First-principles data

We ran a mean-field microkinetic model on rev-vdW-DF2 (worse than guessing on published processes) on molybdenum thermal ALD on the Mo(110) surface by alternating MoO2Br2 and CH3CH2OH pulses (doses: 10 Pa for 2 s then 100 Pa for 10 s, with 5 s purges) (remark: this model missed its lab check; saturation is unsure, as dense layers rebuild the surface; no growth of Mo; that may be false, as this functional puts deposition too far uphill) and found that its net Mo growth per cycle (100 °C) is 0.00 atoms/nm² and its net Mo growth per cycle (200 °C) is 0.00 atoms/nm².